{"formula": "YSiGe", "sg": "P6/mmm", "case": "3 + 3 superlattice", "xc": "PET-OMAD-S (machine-learned potential)", "formation energy from the elements [eV/atom]": -0.6}
{"formula": "monoclinic HfTe8Ti2Zr", "sg": "P2/m", "case": "2 + 2 superlattice", "xc": "r2SCAN-L", "remark": "doubtful: it includes the strain energy of another functional's geometry", "formation energy from the elements [eV/atom]": -0.9}
{"formula": "zincblende boron phosphide", "sg": "F-43m", "observed": "refractive index = 3.251 (at 500 nm, 298 K)", "xc": "DD-PBE0", "energy at which optical absorption first reaches 10 per micrometre [eV]": 4.189, "reflectance (589 nm) [%]": 25.12, "n at 589 nm": 3.010, "extinction coefficient k at 589 nm": 0.000, "n at 193 nm": 5.541, "extinction coefficient k at 193 nm": 2.014}
{"formula": "tetragonal CuInPdZr", "sg": "P42/mmc", "xc": "optPBE-vdW", "electronic density of states near the Fermi level (within about 0.4 eV) [states/eV per atom]": 0.458}